Computed values

L12 YPd3(110) surface by DFT (PBEsol) -> E_vac − E_F 4.16 eV
Bi1 In1 Ti6(321) surface [Pm-3] by DFT (r2SCAN) -> E_vac − E_F 3.62 eV
B1 Os1 Ta1(001) surface [Pmma] by r²SCAN+rVV10 -> E_vac − E_F 5.12 eV
Ga1 Pd6 Pt3(001) surface [P2_1/m] by DFT (r2SCAN) -> E_vac − E_F 4.84 eV
Al3 La2 Pd4(130) surface [Cmce] by DFT (r2SCAN) -> E_vac − E_F 3.36 eV
Ca3 Pt2(11-20) surface [R-3] by DFT (r2SCAN) -> E_vac − E_F 2.69 eV
Cu1 Er1 Pt2(111) surface [P4/mmm] by DFT (r2SCAN) -> E_vac − E_F 4.21 eV
Ga4 In1 Rh5(111) surface [P4/mmm] by DFT (r2SCAN) -> E_vac − E_F 4.74 eV